Task: estimate the GGA-PBEsol result for zinc substituting for gallium (next to 4 S) in AgGaSeS (P-4) (1 in 8).
Answer: substitution energy 0.77 eV

Task: estimate the r²SCAN result for lead substituting for aluminum in Ga3AlP2As2 (P1) (1 in 4).
Answer: substitution energy 2.63 eV

Q: What does SevenNet-0 (machine-learned potential) give for germanium substituting for indium in Sc2InN3 (P-3m1) (under +3% of biaxial strain in the (0001) plane ({111} on the underlying cubic axes), 1 in 4)?
A: The substitution energy is 0.87 eV.

Task: estimate the r²SCAN result for chlorine substituting for selenium in Mg4SeTe3 (P-4m2) (1 in 4).
Answer: substitution energy 1.49 eV